RPBE gives substitutional Sb on Si sites at the CoSi(001)/TiN(111) interface (B20 CoSi, Ti-terminated TiN) (1 solute per 1.15 nm², 6:15 surface unit cell match, twist angle 0°, TiN strain 1.5% and -2.4%) (remark: not checked against measurements; an idealized interface, with no sites tried inside the TiN; the interface was relaxed in a higher electronic state) a segregation energy at the most stable site, relative to a substitutional site in bulk CoSi (negative = favorable segregation) of -1.34 eV.